DFT results

InGaZnO₄ (amorphous, quench rate = 270 K/ps), H atom (neighbours Zn at 1.64 Å (which has 3 O), In at 2.06 Å (5 O); nearest O at 2.58 and 2.62 Å) at interstitial H (charge -1; as H on metal; nearest metals Zn at 1.6 Å, In at 2.1 Å, Ga at 2.3 Å, Ga at 2.9 Å and Ga at 3.0 Å) by LAK on r2SCAN geometries (remark: such values missed their lab check, which had only other elements; a learned potential made the glass; usually not the lowest form at this charge) → quadrupole coupling C_Q of ²H 0.060 MHz, field-gradient asymmetry η 0.24
monoclinic hafnia (P2₁/c), Taᵢ defect, net magnetization 0 μB (q = +3), 1 μB (q = +2) by r2SCAN (remark: the spin is unsure; a lower electronic state was found; from an extrapolated curve; such barriers missed their lab check, and real ones can be far lower) → classical capture barrier from the configuration-coordinate curves (electron capture at charge +3) 0.42 eV
amorphous In-Ga-Zn-O (In:Ga:Zn = 1:1:4), In atom (neighbours O at 2.08, 2.11, 2.12, 2.14 and 2.18 Å; nearest metal Zn at 3.01 Å; 4.72 Å from the defect) at an O vacancy (charge +1; the missing O was bonded to 4 Zn; nearest metals Zn at 1.9 Å, Zn at 1.9 Å, Zn at 2.7 Å, Zn at 2.7 Å and Zn at 3.4 Å) by r2SCAN (remark: a learned potential made the glass; it may ionize in a larger cell; this form is never the stable one in HSE06) → net s spin on the atom (in its PAW sphere) 0.002 electrons, net p spin on the atom (in its PAW sphere) 0.000 electrons, net d spin on the atom (in its PAW sphere) 0.001 electrons
Gd–Sc co-doped polar o-phase ZrO₂ (Pca2_1) with Gd on 3.12% and Sc on 3.12% of cation sites, compensated by vacancies on 1.56% of O sites, zero external stress, random alloy modelled by one Zr₃₀GdScO₆₃ SQS by LDA (remark: not checked against measurements) → mean optical permittivity 5.42
h-BN-like bulk AlN (layers kept flat) with 8.33 cat.% B filling consecutive basal planes one at a time, unstrained Al₄₄B₄N₄₈ supercell by LDA (remark: not checked against measurements) → lattice constant a 3.222 Å, lattice constant c 4.170 Å
gaseous RuO2(OH)⁺, singlet, cation of: hydroxodioxoruthenium by PBE0-D3(BJ)//ωB97X-D3(BJ) → electronic energy of the triplet relative to the singlet 0.05 eV
neutral Mg atom interacting with a neutral Ge atom in vacuum, lowest state found, E(AB) − E(A) − E(B) by scalar-relativistic MP2 (remark: not checked against measurements) → interaction energy (1.8 Å apart) 3.033 eV, interaction energy (2 Å apart) 0.808 eV, interaction energy (2.2 Å apart) -0.261 eV, interaction energy (2.4 Å apart) -0.687 eV
PO adsorbed on Al-terminated RuAl(100) by optB88-vdW//rev-vdW-DF2 (remark: the same calculation in rev-vdW-DF2 missed its lab check) → formation energy (against H2O(g), PH3(g) and H2(g)) -1.71 eV
SiF(ads) on W(110), in-plane cell area 1.14 nm² by optB88-vdW//rev-vdW-DF2 (remark: a forced packing, past saturation) → mean formation energy per adsorbate (14.1 per nm², against HF(g), SiH4(g) and H2(g)) -1.82 eV
copper dialuminide (CuAl₂) (I4/mcm), free-standing (110) nanofilm (thickness 0.57 nm), 5 atomic layers, Al termination on both faces, as-cut d_12 = 1.35 Å to the subsurface Al layer, ordered F overlayer on the top face, coverage 4.9 atoms nm⁻² by r2SCAN → relaxed interlayer spacing (layers 1 and 2 from the top) 1.504 Å, relaxed interlayer spacing (layers 2 and 3 from the top) 0.585 Å, relaxed interlayer spacing (layers 3 and 4 from the top) 0.915 Å
α-cristobalite SiO2(101) with 4.9 single silanols per nm², C atom (in C7H12HfNO2; bonded to 3 H and N; one of 2 alike) of the adsorbed product of the step O-Hf(C5H5)(NMe2)2* + H2O2 → O-Hf(C5H5)(NMe2)(OOH)* + HNMe2 (earlier: HfCp(NMe2)3 binds at O-H and loses NMe2 as HNMe2), coverage 0.61 per nm² by HSE06 ΔSCF on r2SCAN+rVV10 geometries (remark: its lab check passed, but had no case like this; the product may have lower forms) → core-level C 1s binding energy (from the vacuum level of the adsorbate-free surface, calibrated to one measured line) 290.77 eV
Ru(0001), with a quarter layer of O in hcp hollows (2×2), etch step HCl(g) → Cl (on 1 Ru) + H (on 1 O) (HCl splitting its H-Cl bond, starting over Ru and O), surface area of 1.01 nm² per cell by r2SCAN+rVV10 → zero-point correction to the adsorption energy before reaction 0.05 eV, zero-point correction to the reaction energy (from the separated reactants to the product) 0.12 eV
aqueous H₃P₂O₇⁻ ion, singlet, protonated at phosphoryl O ×3; ligand, in any protonation state: pyrophosphate by B3LYP-D4/C-PCM with no outer waters → O-H bond length of the most positive H 0.974 Å, zero-point energy 161.7 kJ/mol
reaction Co(Me-amd)* → Co(CH3NC(CH3)NCH2)* + H* on Co/Si-terminated CoSi2(110), Me-amd: N,N'-dimethylacetamidinate by rev-vdW-DF2 (remark: this method missed its lab check) → activation barrier from the adsorbed reactant 0.80 eV
scission of surface-bound CCCCC into surface-bound CCC and C2 on the Al/Co termination of CoAl(110) by harmonic transition-state theory on rev-vdW-DF2 (remark: this method missed its lab check on barriers; the program warned about an electronic state) → log10 of the backward rate constant in s⁻¹ (300 °C, per site at unit coverages) 1.8
Si-O hydrolysis step in the dissolution of borosilicate glass by liquid water (cluster model SiF₃-OB(OH)₂), associative reaction in pure water with 3 more waters included explicitly by ωB97M-V/SMD//B3LYP-D4 (remark: this method missed its lab check) → Gibbs energy of the product complex relative to the separated reactants (25 °C) -0.4 kJ/mol